Computed values

monoclinic Ca<sub>3</sub>Zn<sub>4</sub>Si<sub>2</sub> in C2/m was studied in r2SCAN, where its mean net atomic charge of Ca from Bader analysis equals 1.39 e, its mean net atomic charge of Zn from Bader analysis equals -0.45 e and its mean net atomic charge of Si from Bader analysis equals -1.19 e.
Within r2SCAN+rVV10, monoclinic CsBaAsSe<sub>4</sub> in P2<sub>1</sub>/m is found to have a mean net atomic charge of Cs from Bader analysis of 0.82 e, a mean net atomic charge of Ba from Bader analysis of 1.47 e, a mean net atomic charge of As from Bader analysis of 0.65 e and a mean net atomic charge of Se from Bader analysis of -0.73 e.
rhombohedral La<sub>3</sub>Pd<sub>7</sub>Cu<sub>2</sub> in R-3m was studied in r2SCAN, where its mean net atomic charge of La from Bader analysis equals 1.48 e, its mean net atomic charge of Pd from Bader analysis equals -0.62 e and its mean net atomic charge of Cu from Bader analysis equals -0.04 e.
Within r2SCAN, orthorhombic Ti<sub>5</sub>Rh<sub>6</sub>Sn in Immm is found to have a mean net atomic charge of Ti from Bader analysis of 1.43 e, a mean net atomic charge of Rh from Bader analysis of -1.26 e and a mean net atomic charge of Sn from Bader analysis of 0.44 e.
Within r2SCAN, trigonal SrPtPuO<sub>6</sub> in P-31c is found to have a mean net atomic charge of Sr from Bader analysis of 1.70 e, a mean net atomic charge of Pt from Bader analysis of 1.63 e, a mean net atomic charge of Pu from Bader analysis of 2.62 e and a mean net atomic charge of O from Bader analysis of -0.99 e.
Within r2SCAN, V2NiPt3 in Pmm2 is found to have a mean net atomic charge of V from Bader analysis of 1.25 e, a mean net atomic charge of Ni from Bader analysis of -0.11 e and a mean net atomic charge of Pt from Bader analysis of -0.80 e.
Within r2SCAN+rVV10, C15H16N4O in P-1 is found to have a mean net atomic charge of C from Bader analysis of 0.21 e, a mean net atomic charge of H from Bader analysis of 0.07 e, a mean net atomic charge of O from Bader analysis of -1.24 e and a mean net atomic charge of N from Bader analysis of -0.76 e.
tetragonal La<sub>2</sub>Ir<sub>3</sub>PtAl<sub>4</sub> in P-4m2 was studied in r2SCAN, where its mean net atomic charge of La from Bader analysis equals 1.62 e, its mean net atomic charge of Ir from Bader analysis equals -2.89 e, its mean net atomic charge of Pt from Bader analysis equals -1.99 e and its mean net atomic charge of Al from Bader analysis equals 1.86 e.
orthorhombic LaFe<sub>5</sub>P<sub>3</sub> in Cmcm was studied in r2SCAN, where its mean net atomic charge of La from Bader analysis equals 1.55 e, its mean net atomic charge of Fe from Bader analysis equals 0.38 e and its mean net atomic charge of P from Bader analysis equals -1.15 e.
monoclinic Ag<sub>5</sub>Sn<sub>2</sub>Te<sub>7</sub> in C2 was studied in r2SCAN+rVV10, where its mean net atomic charge of Ag from Bader analysis equals 0.13 e, its mean net atomic charge of Sn from Bader analysis equals 0.79 e and its mean net atomic charge of Te from Bader analysis equals -0.32 e.
Within r2SCAN, tetragonal ZrRhAu<sub>2</sub> in P4/nmm is found to have a mean net atomic charge of Zr from Bader analysis of 1.79 e, a mean net atomic charge of Rh from Bader analysis of -0.66 e and a mean net atomic charge of Au from Bader analysis of -0.57 e.
Within r2SCAN, LaSnO in P4/nmm is found to have a mean net atomic charge of La from Bader analysis of 1.94 e, a mean net atomic charge of Sn from Bader analysis of -0.58 e and a mean net atomic charge of O from Bader analysis of -1.36 e.
Within r2SCAN, PdAuSn6 in C2/m is found to have a mean net atomic charge of Pd from Bader analysis of -0.85 e, a mean net atomic charge of Au from Bader analysis of -1.00 e and a mean net atomic charge of Sn from Bader analysis of 0.31 e.
Sb3Te in Cmcm was studied in r2SCAN+rVV10, where its mean net atomic charge of Sb from Bader analysis equals 0.06 e and its mean net atomic charge of Te from Bader analysis equals -0.19 e.
Within r2SCAN+rVV10, V2Te in P4/nmm is found to have a mean net atomic charge of V from Bader analysis of 0.32 e and a mean net atomic charge of Te from Bader analysis of -0.64 e.
orthorhombic La<sub>4</sub>RhAu<sub>3</sub> in Pmm2 was studied in r2SCAN, where its mean net atomic charge of La from Bader analysis equals 1.43 e, its mean net atomic charge of Rh from Bader analysis equals -1.42 e and its mean net atomic charge of Au from Bader analysis equals -1.44 e.
rhombohedral Li<sub>2</sub>Mn<sub>3</sub>I<sub>8</sub> in R-3m was studied in r2SCAN+U+rVV10, where its mean net atomic charge of Li from Bader analysis equals 0.92 e, its mean net atomic charge of Mn from Bader analysis equals 1.22 e and its mean net atomic charge of I from Bader analysis equals -0.69 e.
monoclinic BaSr<sub>7</sub>Cu<sub>3</sub>Co<sub>5</sub>O<sub>24</sub> in Cm was studied in r2SCAN+U, where its mean net atomic charge of Ba from Bader analysis equals 1.58 e, its mean net atomic charge of Sr from Bader analysis equals 1.64 e, its mean net atomic charge of Cu from Bader analysis equals 1.42 e, its mean net atomic charge of Co from Bader analysis equals 1.74 e and its mean net atomic charge of O from Bader analysis equals -1.08 e.
ZrTaNb2 in P4/mmm was studied in r2SCAN, where its mean net atomic charge of Zr from Bader analysis equals 0.74 e, its mean net atomic charge of Ta from Bader analysis equals -0.17 e and its mean net atomic charge of Nb from Bader analysis equals -0.28 e.
Within r2SCAN, CsLaPdO3 in C2/m is found to have a mean net atomic charge of Cs from Bader analysis of 0.80 e, a mean net atomic charge of La from Bader analysis of 2.10 e, a mean net atomic charge of Pd from Bader analysis of 0.75 e and a mean net atomic charge of O from Bader analysis of -1.22 e.
Within r2SCAN, SrAu4Zn2Al in R-3m is found to have a mean net atomic charge of Sr from Bader analysis of 1.45 e, a mean net atomic charge of Au from Bader analysis of -1.07 e, a mean net atomic charge of Zn from Bader analysis of 0.45 e and a mean net atomic charge of Al from Bader analysis of 1.95 e.
Mg2Ni6B in Fm-3m was studied in r2SCAN, where its mean net atomic charge of Mg from Bader analysis equals 1.60 e, its mean net atomic charge of Ni from Bader analysis equals -0.48 e and its mean net atomic charge of B from Bader analysis equals -0.32 e.
hexagonal Mn<sub>2</sub>SbAs in P-6m2 was studied in r2SCAN, where its mean net atomic charge of Mn from Bader analysis equals 0.77 e, its mean net atomic charge of Sb from Bader analysis equals -0.62 e and its mean net atomic charge of As from Bader analysis equals -0.93 e.
Within r2SCAN, tetragonal ScIr<sub>4</sub>ZnGa<sub>2</sub> in P4/mmm is found to have a mean net atomic charge of Sc from Bader analysis of 1.61 e, a mean net atomic charge of Ir from Bader analysis of -0.94 e, a mean net atomic charge of Zn from Bader analysis of 0.62 e and a mean net atomic charge of Ga from Bader analysis of 0.77 e.